Computed values

We ran HSE06+D3(BJ) on SiGeS3Se in P1, triclinic and found that its ΔH_mix relative to Si2S3Se (Cm) and Ge2S3Se (Cm) is 4.907 meV per atom.